Formula & Symmetry & Theory & London magnetic penetration depth of the defect-free crystal [nm] & Coherence length ξ of the defect-free superconductor [nm] & Fermi-surface variation of the superconducting energy gap Δ [%] & Product λ⟨ω²⟩ of EPC constant and mean square phonon frequency [meV²] \\
\hline
La₃S₄ & I4̄3d, No. 220 & DFT-PBEsol & 131 & 8 & 13 & 360 \\